Relaxed structures from a DFT study of a free-standing 3 nm thick (10-10) film of Pd2Al3 (P-3m1); 25 atomic layers, both faces Al-terminated

They can include metastable forms, forms that only their symmetry keeps from distorting, and reference structures, such as a clean host or a free molecule. Many lattices were held, and may come from another functional.

A film (25 Al and 16 Pd atoms), relaxed in PBEsol:
41
Lattice="4.2184 0 0 0 5.1589 0 0 0 44.2" pbc="T T F"
Al 0 0.364 7.582
Pd 2.109 0.743 8.687
Al 2.109 3.262 8.834
Pd 0 4.32 9.93
Al 0 1.802 10.026
Al 2.109 5.156 11.143
Pd 0 0.784 12.4
Al 0 3.319 12.388
Al 2.109 1.812 13.598
Pd 2.109 4.336 13.582
Al 0 5.129 14.82
Pd 2.109 0.793 16.019
Al 2.109 3.317 16.034
Al 0 1.817 17.235
Pd 0 4.343 17.241
Al 2.109 5.155 18.455
Pd 0 0.796 19.671
Al 0 3.323 19.673
Al 2.109 1.827 20.884
Pd 2.109 4.35 20.885
Al 0 0 22.1
Pd 2.109 0.809 23.315
Al 2.109 3.332 23.316
Al 0 1.835 24.527
Pd 0 4.363 24.529
Al 2.109 0.003 25.745
Pd 0 0.816 26.959
Al 0 3.342 26.965
Al 2.109 1.842 28.166
Pd 2.109 4.366 28.181
Al 0 0.03 29.38
Pd 2.109 0.822 30.618
Al 2.109 3.347 30.602
Al 0 1.84 31.812
Pd 0 4.375 31.8
Al 2.109 0.003 33.057
Al 0 3.356 34.174
Pd 0 0.839 34.27
Al 2.109 1.896 35.366
Pd 2.109 4.416 35.513
Al 0 4.795 36.618

A film (25 Al and 16 Pd atoms), relaxed in r2SCAN:
41
Lattice="4.2184 0 0 0 5.1589 0 0 0 44.2" pbc="T T F"
Al 0 0.366 7.584
Pd 2.109 0.743 8.669
Al 2.109 3.26 8.849
Pd 0 4.313 9.927
Al 0 1.801 10.019
Al 2.109 5.156 11.138
Pd 0 0.797 12.393
Al 0 3.326 12.383
Al 2.109 1.816 13.594
Pd 2.109 4.333 13.582
Al 0 5.131 14.818
Pd 2.109 0.801 16.016
Al 2.109 3.32 16.031
Al 0 1.814 17.234
Pd 0 4.336 17.241
Al 2.109 5.15 18.453
Pd 0 0.804 19.669
Al 0 3.325 19.667
Al 2.109 1.825 20.882
Pd 2.109 4.342 20.887
Al 0 0 22.1
Pd 2.109 0.817 23.313
Al 2.109 3.334 23.318
Al 0 1.834 24.533
Pd 0 4.355 24.531
Al 2.109 0.009 25.747
Pd 0 0.823 26.959
Al 0 3.345 26.966
Al 2.109 1.839 28.169
Pd 2.109 4.358 28.184
Al 0 0.027 29.382
Pd 2.109 0.825 30.618
Al 2.109 3.343 30.606
Al 0 1.833 31.817
Pd 0 4.362 31.807
Al 2.109 0.002 33.062
Al 0 3.358 34.181
Pd 0 0.846 34.273
Al 2.109 1.899 35.351
Pd 2.109 4.416 35.531
Al 0 4.792 36.616
